Calculated properties

| Compound | Symmetry | Case | Functional | Result |
|---|---|---|---|---|
| ZrIr₂ | I4₁/amd, #141 | (001)-oriented surface, 12.3 Å thick film | r²SCAN | average nearest-neighbor distance 2.754 Å; slab thickness between the outermost nuclei 10.09 Å; minimum distance between any two atoms 2.736 Å |
| Mo₂C | R-3m, #166 | (11-20)-oriented surface, 10.4 Å thick film | r²SCAN | average nearest-neighbor distance 2.070 Å; slab thickness between the outermost nuclei 8.976 Å; minimum distance between any two atoms 1.987 Å |
| PbHfO₃ | P2₁/m, #11 | (010)-oriented surface, 6.9 Å thick film | HSE06 | average nearest-neighbor distance 2.076 Å; slab thickness between the outermost nuclei 5.621 Å; minimum distance between any two atoms 1.952 Å |
| Mg₂VI₆ | C2/m, #12 | nanosheet, 1-layer slab | r2SCAN+D3(BJ) | average nearest-neighbor distance 2.886 Å; out-of-plane distance between the outermost atoms 3.362 Å; a-axis lattice constant 4.134 Å; b lattice parameter 21.44 Å |
| ZnO | Pnma, #62 | (001)-oriented surface, 7.8 Å thick film | HSE06 | average nearest-neighbor distance 1.899 Å; slab thickness between the outermost nuclei 4.807 Å; minimum distance between any two atoms 1.899 Å |
| CsTiSeS2 | P-1 | (110) surface, 3.4 Å film | PBEsol | average nearest-neighbor distance 2.479 Å; slab thickness between the outermost nuclei 2.338 Å; minimum distance between any two atoms 2.167 Å |
| Ru3NiAl6 | Amm2 | (010) surface, 8.6 Å film | r²SCAN | average nearest-neighbor distance 2.481 Å; slab thickness between the outermost nuclei 6.719 Å; minimum distance between any two atoms 2.361 Å |
| Hf₆AuAs₂ | P-62m, #189 | (10-10)-oriented surface, 12.8 Å thick film | r²SCAN | average nearest-neighbor distance 2.766 Å; slab thickness between the outermost nuclei 11.24 Å; minimum distance between any two atoms 2.695 Å |